Calculated properties

With ωB97M-V/SMD//B3LYP-D4 with no outer waters, we obtain for aqueous [TiO(NO3)(OH)(H2O)3] (distorted octahedral, singlet, ligand bound by 1 O; ligand, in any protonation state: nitrate) a Wiberg bond index between Ti and the ligand O atom of 0.26, a WBI(Ti–O_oxo) of 1.96, a WBI(Ti–OH) of 0.91, a smallest Ti–O(water) Wiberg bond index (WBI) of 0.15 and a maximum Ti–OH₂ Wiberg bond index of 0.36.
With ωB97M-V/SMD//B3LYP-D4 with no outer waters, we obtain for [Ti(NO3)(OH)(H2O)4]²⁺(aq) (pentagonal bipyramidal, singlet, ligand bound by 2 O; ligand, in any protonation state: nitrate) a Wiberg bond index between Ti and the ligand O atom of 0.41, a WBI(Ti–OH) of 1.43, a smallest Ti–O(water) Wiberg bond index (WBI) of 0.35 and a maximum Ti–OH₂ Wiberg bond index of 0.42.